First-principles data

We ran r²SCAN on cleavage through a sheet of Ti on Co sites in the (111) plane of CoSi2 (space group Fm-3m) (fluorite-type structure, 2.05 Ti per nm² or 1 per 4 primitive cells of the plane, neutral cell, cut between atomic planes 1.53 Å apart, with Si outermost on both sides, with Ti on the relaxed surface after cleaving) and found that its Bader charge of Ti is 1.26 e, its shortest Ti-Si distance is 2.534 Å and its height of Ti above the outermost host atom is -0.32 Å.